Simulation summary

With r2SCAN on HSE06 geometries, we obtain for Cu at an interstitial site complexed with Zn at a substitutional site (Cu_i–Zn_Si) in diamond cubic silicon (charge 0, spin 1/2, about Cs symmetry, nucleus: Si with 3 Si at 2.34 to 2.36 Å, 1 Cu at 2.53 Å and 1 Zn at 2.55 Å, with the most spin, mean of 2 alike) a net spin on the atom (in its Voronoi cell) of 0.139 electrons.